Computed values

At the r2SCAN+rVV10 level, intermetallic CaMg5Bi4 in P-3m1, No. 164 shows a net moment of 0.00 μB per atom. According to the Bethe-Salpeter equation (on r2SCAN's bands, from G0W0's gap), antimony orthophosphate (SbPO4) in P2_1/m, No. 11 (gap: G0W0) has a calculated photon energy of the first bright exciton (counted from G0W0's gap) of 6.22 eV. At the r2SCAN+U level, Ni3O4 in C2/m shows an energy of formation of -1.01 eV per atom. At the r2SCAN level, discandium trisulfide (Sc2S3) in P6_3/m, No. 176 shows a net moment of 0.00 μB per atom. At the r2SCAN level, scandium palladium telluride (Sc6PdTe2) in Pnma, No. 62 shows a volume of 23.1 Å³ per atom. At the r2SCAN level, Ba4Ga5Mg5Na5Se20Sr in P1, No. 1 (remark: without LO-TO splitting) shows a top optical phonon of 329 cm⁻¹. At the r2SCAN level, GeMg2Sb4Sn in I-4, No. 82 shows a volume of 33.1 Å³ per atom. At the r2SCAN level, intermetallic TlPb2 in P-3m1, No. 164 shows a bulk modulus of 37 GPa. According to r2SCAN, the (110) facet of nickel beryllium germanide (Ni11BeGe4) in I4_1/amd, No. 141 (spin-unpolarized) has a surface energy of 1.99 J/m². At the HSE06 level, GeB2O5 in P21 shows a calculated band gap of 5.90 eV. Experiment gives ZnS (F-43m) a band gap of 3.54 eV (β, 300 K) and a density of 4.102 g/cm³ (zincblende, 298 K, given as specific gravity). According to HSE06, zinc-blende ZnS in F-43m has a calculated least direct gap of 3.28 eV, a density of 4.05 g/cm³ and an energy above competing phases of -604 meV/atom. At the r2SCAN level, strontium rhodium aluminum silicide (SrRhAl3Si3) in Pmm2, No. 25 shows a density of 4.09 g/cm³, an energy above competing phases of 33 meV/atom, a cohesive energy of 4.50 eV/atom and a states at Fermi level of 0.27 per eV per atom. At the r2SCAN level, TaO2Br in P4/mmm shows a static permittivity of 33.2. According to an independent-particle absorption spectrum (r2SCAN+rVV10, shifted to HSE06's gap), dipotassium triselenide (K2Se3) in Immm, No. 71 has a long-wave birefringence by independent particles of 1.628, a spread of the onset of absorption between polarisations of 1.52 eV, a long-wave refractive index by independent particles of 2.96, an electronic permittivity by independent particles of 8.77, a limiting solar efficiency of a film 100 nm thick of 9.0 % and a calculated height of the onset of absorption above the band gap of 0.86 eV. At the r2SCAN+rVV10 level, MgAl2As2Se in Imm2 (temperature: 300) shows a lattice thermal conductivity in its best direction at 300 K by the Boltzmann equation in r2SCAN of 33.94 W/(m K), a mean lattice thermal conductivity with one isotope of each element at 300 K by the Boltzmann equation in r2SCAN of 29.30 W/(m K), a share of the heat-carrying phonons' scattering that is by four-phonon collisions at 300 K by the Boltzmann equation in r2SCAN of 10.5 %, a free path beyond which half of the heat is carried at 300 K by the Boltzmann equation in r2SCAN of 201.2 nm, a lattice thermal conductivity along a at 300 K by the Boltzmann equation in r2SCAN of 33.94 W/(m K) and a lattice thermal conductivity along b at 300 K by the Boltzmann equation in r2SCAN of 23.67 W/(m K). At the r2SCAN level, Na4RhH4 in I4/m shows a shear modulus of 12 GPa and a Young's modulus of 31 GPa. At the r2SCAN level, MgZr4C5 in I4/m shows a volume of 13.0 Å³ per atom. According to r2SCAN+U, TaMo2O6 in P42nm has an energy of formation of -2.48 eV per atom. According to r2SCAN, calcium digermanide (CaGe2) in P-3m1, No. 164 has an energy of formation of -0.54 eV per atom. According to r2SCAN, H3PPd6 in Pmma, No. 51 has an energy of formation of -0.23 eV per atom. At the r2SCAN level, Bi2In3O8 in C2/m (remark: the magnetic order is undecided) shows a largest atomic moment of 0.10 μB, a magnetisation of 0.04 T and a size of the spin polarisation at Fermi level of 18 %. According to r2SCAN+rVV10, with independent particles, intermetallic ZrIr2CdBi2 in I-42d, No. 122 has a film's extinction coefficient k at 248 nm of 2.54 and a film's refractive index n at 248 nm of 2.52. According to r2SCAN, the (10-11) facet of titanium rhenium carbide (Ti2ReC3) in P6_3/mmc, No. 194 has a surface energy of 2.62 J/m². At the r2SCAN level, Pt3Sb3TeYZr2 in Cc, No. 9 shows an energy of formation of -0.99 eV per atom.